Q: What does PBEsol ΔSCF on r2SCAN+rVV10 geometries give for a surface Hf atom (bonded to 6 O, and to N of the adsorbate; 1.5 Å below the adsorbate-free surface's top heavy atom) beside the adsorbed product of the step O-H* + O-Hf(C5H5)(NMe2)2* → (O)2Hf(C5H5)(NMe2)* + HNMe2 (earlier: HfCp(NMe2)3 binds at O-H and loses NMe2 as HNMe2) on hydroxylated monoclinic HfO2(-111), with 2.3 terminal OH and 2.3 bridging OH per nm² (coverage 0.76 per nm²) (remark: its lab check passed, but had no case like this; its calibration, in a metal, may not carry over; the product may have lower forms; less sure for a transition metal in a compound)?
A: The hafnium 4f7/2 ionisation energy referred to the adsorbate-free surface's vacuum level after calibration against a single measured line is 20.91 eV.

Q: What does PBEsol ΔSCF on r2SCAN+rVV10 geometries give for a Hf atom (in Cl3HHfLaO2; bonded to O and 3 Cl, and to O of the surface) of the adsorbed product of the step La-O-H* + HfCl4 → La-O-HfCl3* + HCl (earlier: LaCp3 binds at O-H and loses Cp as CpH, then H2O replaces the grafted group's Cp with OH, releasing CpH (twice)) on α-cristobalite SiO2(101) with 4.9 single silanols per nm² (coverage 0.61 per nm²) (remark: its lab check passed, but had no case like this; its calibration, in a metal, may not carry over; the product may have lower forms; less sure, as electrons probably drifted into a level that the hole pulls down; less sure for a transition metal in a compound)?
A: The hafnium 4f7/2 ionisation energy referred to the adsorbate-free surface's vacuum level after calibration against a single measured line is 22.08 eV.

Task: estimate the r2SCAN ΔSCF on r2SCAN+rVV10 geometries result for a Hf atom (in C3H9HfO3; bonded to 3 O, and to Si of the surface) of the adsorbed product of the step Si-H* + Hf(OMe)4 → Si-Hf(OMe)3* + MeOH on Si(100)-(2×1), with one H on each dimer atom (coverage 0.85 per nm²) (remark: its lab check passed, but had no case like this; its calibration, in a metal, may not carry over; the product may have lower forms; less sure, as electrons probably drifted into a level that the hole pulls down; less sure for a transition metal in a compound).
Answer: hafnium 4f7/2 ionisation energy referred to the adsorbate-free surface's vacuum level after calibration against a single measured line 20.85 eV